DFT results

Task: estimate the rev-vdW-DF2 result for Ru(CH3)Cp(CO)2 adsorbed on Ru(0001).
Answer: shortest bond from adsorbate Ru to surface Ru 2.79 Å, shortest bond from adsorbate C to surface Ru 2.10 Å, shortest bond from adsorbate O to surface Ru 2.15 Å, longest Ru-C bond length within the adsorbate 2.37 Å, longest C-C bond length within the adsorbate 1.45 Å and C-O bond length within the adsorbate 1.26 Å